First-principles data

| formula | case | theory | minimum bond distance r<sub>min</sub>(Ru–Ru) [angstrom] | length of the longest ruthenium–ruthenium bond [angstrom] | Ru–N bond length to the adsorbate [angstrom] |
|---|---|---|---|---|---|
| adsorbate-free Ru(0001) | surface Ru atom (bonded to 9 Ru, and to N of the adsorbate; 0.1 Å above the adsorbate-free surface's top heavy atom; one of 3 alike) beside intact adsorbed NO, coverage 0.99 per nm² | r2SCAN+rVV10 | 2.61 | 2.82 | 2.03 |